Calculated properties

r²SCAN+U gives Cu<sub>3</sub>ZnP<sub>4</sub>O<sub>14</sub> [P2<sub>1</sub>/c, monoclinic] a mean Cu Bader volume of 9.4 Å³, a mean Zn Bader volume of 12.3 Å³, a mean P Bader volume of 2.8 Å³ and a mean O Bader volume of 13.8 Å³.

r2SCAN gives PdRhLaCa [Amm2, orthorhombic] an avg. Im ε<sub>inter</sub> for λ from 800 to 2500 nm of 38.